Calculated properties

## Br2 Cs1 F1 Sn1 [No. 11]
WC results
average volume per atom: 30.4 Å3/atom

## Co1 Cu1 Mg2 Zn2 [No. 12]
r2SCAN results
average volume per atom: 14.4 Å3/atom

## ordered PtS₀.₅Se₁.₅ [No. 8]
r²SCAN+D3(BJ) results
average volume per atom: 20.5 Å3/atom

## BaMgOPo [P63mc]
HSE06 results
average volume per atom: 28.5 Å3/atom